First-principles data

1. amorphous Ta50N32O18 with one added Zn atom, relaxation started from the biggest holes in the network, averaged over sites: PBEsol on r²SCAN geometries (remark: not checked against measurements; a learned potential made the glass; the glass settled further at some sites) solution energy relative to bulk Zn 0.92 eV
2. TaC in Fm-3m, interstitial Cd: RPBE on r²SCAN geometries (remark: not checked against measurements; it pushes an atom of C off its site) solution energy of Cd relative to bulk Cd 11.80 eV
3. NZr in Fm-3m, #225, V_Zr–S complex, sulfur absorbed from gaseous S2 at a site bordered by 1 N, counting the cost of creating the vacancy by moving one Zr to its elemental phase: r²SCAN+rVV10 on rescaled r²SCAN geometries (remark: not checked against measurements) solution energy without ZPE correction 5.13 eV, solution energy with zero-point vibrational energy (ZPVE) evaluated at the r2SCAN level 5.16 eV
4. zirconium diboride in P6/mmm, hexagonal, Zn-for-B substitution: optB86b-vdW on r²SCAN geometries (remark: not checked against measurements; may not be converged with the cell's size) defect formation energy of dissolved Zn, chemical potentials fixed by bulk Zn and bulk B 2.90 eV
5. interstitial Sr impurity in a-Si:H with hydrogen concentration of 10 at.%, charge q = +2, EF − E_VBM = Eg/2, mean of the per-cell minimum-energy sites: HSE06 on r²SCAN geometries (remark: not checked against measurements; a learned potential made the glass; the glass settled further in some cells) insertion energy relative to an isolated Sr atom -3.08 eV
6. AlMo3 in Pm-3n, #223, Nb_Mo center: RPBE on r²SCAN geometries (remark: not checked against measurements) defect formation energy of dissolved Nb, chemical potentials fixed by bulk Nb and bulk Mo -0.15 eV
7. W2C in P-31m, Bi on C's site, the lowest of the inequivalent sites: optB86b-vdW on r²SCAN geometries (remark: not checked against measurements) defect formation energy of dissolved Bi, carbon chemical potential from diamond, Bi from its bulk 9.04 eV
8. WN in Pm-3m, Os on W's site: DFT (r2SCAN) (remark: not checked against measurements) defect formation energy of dissolved Os, chemical potentials fixed by bulk Os and bulk W 1.70 eV
9. MoSi2 in I4/mmm, #139, Hf_Mo center, rich limits from the elemental reference phases or the onset of spontaneous vacancy formation, neglecting secondary compound phases: optB86b-vdW on r²SCAN geometries (remark: not checked against measurements; may not be converged with the cell's size) dissolution energy of Hf from bulk Hf (Mo-rich) 0.99 eV, dissolution energy of Hf from bulk Hf (Si-rich) -0.39 eV
10. CTi in Fm-3m, #225, vanadium dopant on a Ti site: PBEsol on r²SCAN geometries (remark: not checked against measurements) defect formation energy of dissolved V, chemical potentials fixed by bulk V and bulk Ti 0.66 eV
11. ZrSi2 in Cmcm, Os on Si's site, the lowest of the inequivalent sites, rich limits set by the pure elements or spontaneous vacancies, ignoring other compounds: DFT (r2SCAN) (remark: not checked against measurements) dissolution energy of Os from bulk Os (Zr-rich) 0.47 eV, dissolution energy of Os from bulk Os (Si-rich) 1.27 eV
12. AlNTi2 in P63/mmc, #194, F_i center, F incorporated from HF with loss of H2, at its preferred site coordinated to 3 Al and 2 Ti: PBEsol on rescaled r²SCAN geometries (remark: not checked against measurements) solution energy without ZPE correction 0.38 eV, solution energy with zero-point vibrational energy (ZPVE) evaluated at the r2SCAN level 0.31 eV
13. added silver atom in borosilicate glass with B:Si = 4:15, charge q = +1, EF − E_VBM = Eg/2, mean of the per-cell minimum-energy sites: PBEsol on r²SCAN geometries (remark: not checked against measurements; the glass is a bond-switching model) solution energy relative to bulk Ag 2.24 eV, insertion energy relative to an isolated Ag atom -0.85 eV
14. amorphous HfAl2O5 with one added Na atom, charge q = +1, EF − E_VBM = Eg/2, mean of the per-cell minimum-energy sites: DD-PBE0 on r²SCAN geometries (remark: not checked against measurements; a learned potential made the glass; the glass settled further in some cells) insertion energy relative to an isolated Na atom -2.89 eV
15. MoP in P-6m2, #187, Be_Mo center, rich limits from the elemental reference phases or the onset of spontaneous vacancy formation, neglecting secondary compound phases: optB86b-vdW on r²SCAN geometries (remark: not checked against measurements) dissolution energy of Be from bulk Be (Mo-rich) 2.63 eV, dissolution energy of Be from bulk Be (P-rich) 1.26 eV
16. NTa in P-6m2, #187, Rh_N center: PBEsol on r²SCAN geometries (remark: not checked against measurements) solution energy of Rh relative to bulk Rh and N2 9.67 eV